{"formula": "Cu", "sg": "Fm3̄m, #225", "case": "Ar–vacancy complex, vacancies in equilibrium, under 1 bar of Ar, if no compound forms", "xc": "PBEsol on rescaled r2SCAN geometries", "remark": "not checked against measurements", "base-10 logarithm of the solid solubility of argon at 100 °C in atoms per matrix atom": -86.0, "base-10 logarithm of the solid solubility of argon at 400 °C in atoms per matrix atom": -50.5, "base-10 logarithm of the solid solubility of argon at 800 °C in atoms per matrix atom": -34.0}